Calculations on the reaction O-B(OMe)2* + H2O → O-B(OH)(OMe)* + MeOH (co-reactant's ligand exchange; following O-H* + B(OMe)3 → O-B(OMe)2* + MeOH; the grafted B is bonded to one O of the surface) on (101)-oriented alpha-cristobalite SiO2 with a silanol number of 4.9 OH/nm2 (all single silanols) (slab area 1.63 nm² per cell) with HSE06-D3(BJ)//r2SCAN+rVV10 (remark: not checked against measurements) yield an adsorption energy before reaction (negative if bound) of -0.74 eV, a reaction energy (from the separated reactants to the separated products) of 0.29 eV, a reaction energy (from the separated reactants to the separated products, at the best site found) of 0.04 eV, a reaction energy (from the separated reactants to the adsorbed products, before desorption) of -0.43 eV and a desorption energy of the gaseous product of 0.72 eV.
With HSE06-D3(BJ)//r2SCAN+rVV10, we obtain for the etch step (*N)2SiF2 + CF4(g) → (*N)SiF3 + *N(CF3) (CF4 breaking the Si-N back bond; once the site has reacted with 1 HF; the site also has a dative bond to *NH2) on β-Si3N4(0001) with 6.0 F and 6.0 NH per nm² (1.50 nm² cell) (remark: not checked against measurements) an adsorption energy before reaction (negative if bound) of -0.14 eV and a reaction energy (from the separated reactants to the product) of 0.43 eV.